Computed values

formula	case	theory	remark	energy of the proposed path's top above the separately adsorbed products [eV]
the reaction Si2H6* → SiH3SiH2* + H* on Si-terminated NbSi2(10-12) precovered with 7.8 CH3O per nm²	1.53 nm² cell	r²SCAN+rVV10//rev-vdW-DF2	the same calculation in rev-vdW-DF2 missed its lab check on clean surfaces' barriers; the surface itself rearranges; an adsorbed state may be short-lived; the barrier may be far too high, as the top wasn't joined to the reactant; no saddle, as the path falls straight to the products	0.44